DFT results

SrCuCrAs2 in I-4m2, (100) surface, 4.0 Å film
functional: r2SCAN meta-GGA
surface energy per unit area: 0.74 J/m2

Mg2Cd2S3Te in R3m, (11-20) surface, 10.5 Å film
functional: MACE-MPA-0 (machine-learned potential)
surface energy per unit area: 0.30 J/m2

Sr₂NiGe₂(0 1 0) in C2/m, slab thickness = 8.6 Å
functional: r²SCAN+SOC
remark: doubtful: it includes the strain energy of another functional's geometry
surface energy per unit area: 0.90 J/m2

Pt4Cu3Al3 in P3m1, (11-20) surface, 8.3 Å film
functional: PET-OMat-S (machine-learned potential)
surface energy per unit area: 1.23 J/m2

AuAg₄(101̄1) in R3̄m, slab thickness = 9.9 Å
functional: DFT (PBEsol)
surface energy per unit area: 1.16 J/m2

RuAl₂(1 0 1) in I4/mmm, slab thickness = 11.7 Å
functional: MACE-MPA-0+D3(BJ) (machine-learned potential)
surface energy per unit area: 2.52 J/m2

Sc₄InGaN₂(112̄0) in P6̄m2, slab thickness = 8.0 Å
functional: BEEF-vdW
remark: doubtful: it includes the strain energy of another functional's geometry
surface energy per unit area: 1.45 J/m2

Li₃BrI₂(0 1 0) in Imm2, slab thickness = 13.1 Å
functional: optB86b-vdW
remark: doubtful: it includes the strain energy of another functional's geometry
surface energy per unit area: 0.25 J/m2

Sc₅Pd₄Al(1 1 0) in P4/mmm, slab thickness = 4.6 Å
functional: HSE06 hybrid DFT
remark: doubtful: it includes the strain energy of another functional's geometry
surface energy per unit area: 1.27 J/m2

IrRhNi₂(1 0 0) in I4̄m2, slab thickness = 5.4 Å
functional: r2SCAN meta-GGA
surface energy per unit area: 2.77 J/m2

ordered Cd₀.₂Zn₀.₈O(1 0 0) in I4̄, slab thickness = 11.0 Å
functional: r2SCAN meta-GGA
surface energy per unit area: 1.52 J/m2

Co₂BiO₆(112̄0) in P3̄1m, slab thickness = 7.3 Å
functional: PET-OMat-S (machine-learned potential)
surface energy per unit area: 0.87 J/m2

RhCo₂Al₄(101̄1) in R3̄m, slab thickness = 10.4 Å
functional: vdW-DF
remark: doubtful: it includes the strain energy of another functional's geometry
surface energy per unit area: 1.92 J/m2

Hf₃Pd₂NiGaAl₂(0 1 0) in Amm2, slab thickness = 12.2 Å
functional: HSE06 hybrid DFT
remark: doubtful: it includes the strain energy of another functional's geometry
surface energy per unit area: 2.15 J/m2

Ag₃Zn₃In(0001) in P6₃/m, slab thickness = 4.6 Å
functional: MACE-MPA-0 (machine-learned potential)
surface energy per unit area: 0.56 J/m2

Y₃CuAl₃Ge₂(101̄0) in P6̄2m, slab thickness = 6.0 Å
functional: DFT (PBEsol)
surface energy per unit area: 1.30 J/m2

Mg₂Zn₃S₄Se(0 1 0) in Cm, slab thickness = 5.9 Å
functional: DFT (PBEsol)
surface energy per unit area: 0.57 J/m2

ReCr₂O₆(1 0 0) in P4₂/mnm, slab thickness = 4.5 Å
functional: SevenNet-0 (machine-learned potential)
surface energy per unit area: 1.10 J/m2

FeCo2Ni in R3m, (11-20) surface, 4.9 Å film
functional: r2SCAN meta-GGA
surface energy per unit area: 2.47 J/m2

RhCo₂NiAl₄(101̄0) in R3̄m, slab thickness = 3.5 Å
functional: DFT-LDA
remark: doubtful: it includes the strain energy of another functional's geometry
surface energy per unit area: 2.75 J/m2

AgCu₈(0001) in R3̄, slab thickness = 12.5 Å
functional: r²SCAN+SOC
remark: doubtful: it includes the strain energy of another functional's geometry
surface energy per unit area: 1.63 J/m2

HfCu₂(112̄0) in P6/mmm, slab thickness = 12.7 Å
functional: r2SCAN meta-GGA
surface energy per unit area: 2.15 J/m2

ScZr2Ni2 in P4/mbm, (100) surface, 10.9 Å film
functional: r2SCAN meta-GGA
surface energy per unit area: 1.76 J/m2

Ag5Al2 in R-3m, (10-11) surface, 12.5 Å film
functional: vdW-DF-C09
remark: doubtful: it includes the strain energy of another functional's geometry
surface energy per unit area: 1.39 J/m2

tin dioxide (SnO₂) in Pnma, (1 0 0) face, slab thickness = 9.2 Å
functional: HSE06 hybrid DFT
surface energy per unit area: 0.88 J/m2

V₂RhPd₂(1 1 0) in I4/mmm, slab thickness = 5.7 Å
functional: r2SCAN meta-GGA
surface energy per unit area: 2.39 J/m2

Hf₂TiMoN₂(0 1 0) in Amm2, slab thickness = 3.7 Å
functional: optB88-vdW
remark: doubtful: it includes the strain energy of another functional's geometry
surface energy per unit area: 2.73 J/m2

Sc₅SnBi₄(1 1 0) in I4/m, slab thickness = 6.6 Å
functional: PET-MAD-S 1.6 (machine-learned potential)
surface energy per unit area: 0.84 J/m2

Lu₂MoO₆(1 0 1) in I4̄2m, slab thickness = 7.7 Å
functional: DFT (PBEsol)
surface energy per unit area: 0.69 J/m2

VW3 in Fm-3m, (110) surface, 4.4 Å film
functional: r2SCAN meta-GGA
surface energy per unit area: 3.36 J/m2

ScZrTaO₆(1 0 0) in P4₂nm, slab thickness = 4.8 Å
functional: WC
remark: doubtful: it includes the strain energy of another functional's geometry
surface energy per unit area: 1.21 J/m2

In2V2O7 in C2/m, (110) surface, 15.4 Å film
functional: DFT (PBEsol)
surface energy per unit area: 0.82 J/m2